Computed values

HfMn2Si2 in I4/mmm; r²SCAN; σ_abs/V for a small spherical nanoparticle in water at λ = 400–700 nm 16 μm²/μm³; σ_abs/V for a small spherical nanoparticle in water at λ = 700–1350 nm 5.9 μm²/μm³
HgMn2SnCl8 in P2/m; r2SCAN+U+rVV10; mean atomic volume 25 Å^3/atom
AsGePZn in Cc; r²SCAN; CB effective mass m_e* at 14° from the a* direction 0.17 mₑ; electron effective mass m_e* along the b direction 0.20 mₑ; m_e* at 14° from c 0.42 mₑ
Tl2Ca(CO3)2 in R-3m; r2SCAN+rVV10; mean Bader effective charge Q_B of Tl 0.79 e; mean Bader effective charge Q_B of Ca 1.66 e; mean Bader effective charge Q_B of C 2.36 e; mean Bader effective charge Q_B of O -1.33 e
LaOSb in I4/mmm; r²SCAN; mean atomic volume 24 Å^3/atom
Au5MgTe in P4/mmm; r²SCAN; mean Bader effective charge Q_B of Mg 1.66 e; mean Bader effective charge Q_B of Au -0.37 e; mean Bader effective charge Q_B of Te 0.17 e
IrNb3S8 in C2/c; r2SCAN+rVV10; plasma energy ħω_p 2.05 eV; RMS Fermi velocity 3.11 ×10⁵ m/s; product of electrical resistivity ρ and carrier mean free path λ 37.5 ×10⁻¹⁶ Ω m²; lowest plasma frequency ω_p 0.74 eV; ħω_p (max) 2.57 eV; ρλ along the most favorable axis 25.4 ×10⁻¹⁶ Ω m²
Ba2CaSe3 in P-3m1; r2SCAN+rVV10; energy offset between the first and second valence bands 0.03 eV
AuBi2Sc6 in P-62m; r²SCAN; average volume of scandium atoms by Bader partitioning 14.6 Å3; average volume of gold atoms by Bader partitioning 41.3 Å3; average volume of bismuth atoms by Bader partitioning 43.1 Å3
Ca2H7Rb3 in I4/mmm; r²SCAN; electron DOS mass m_de 2.6 mₑ; effective conduction band density of states (300 K) 1.1e+20 cm⁻³; energy of the next conduction band above the lowest one 0.60 eV; hole effective mass 3.2 mₑ; density-of-states mass m_d* for holes 6.6 mₑ; effective density of states for holes at T = 300 K 4.2e+20 cm⁻³
AmFr2I6Li in Fm-3m; r2SCAN+rVV10; absolute value of the spin moment μ_S at the Am site (SOC included) 5.82 μ_B; net spin moment μ_S from a spin-orbit calculation 5.87 μB per formula unit
SrRhF6 in R-3; r²SCAN; conduction-band effective mass 9.00 mₑ
Ge6LuMn6 in P6/mmm; r²SCAN; absolute value of the nuclear quadrupole coupling constant of manganese 36.0 MHz; highest ν_NQR(Mn) 10.0 MHz
As3SbSi2Zn2 in C2, Mössbauer hyperfine parameters of 121Sb; r²SCAN; Sb isomer shift δ (vs. InSb) 0.81 mm/s; nuclear quadrupole coupling constant of antimony 10.79 mm/s; antimony electric field gradient (V_zz) -24.6 ×10²¹ V/m²; quadrupole asymmetry parameter for antimony 0.76
FNpS2Tl in P2_1/m; r2SCAN+rVV10; average volume of thallium atoms by Bader partitioning 30.8 Å3; average volume of neptunium atoms by Bader partitioning 18.9 Å3; average volume of sulfur atoms by Bader partitioning 30.5 Å3; average volume of fluorine atoms by Bader partitioning 17.4 Å3
AlScTiZr in P4/nmm; r²SCAN; ε′(633 nm) -0.36; ε″(633 nm) 27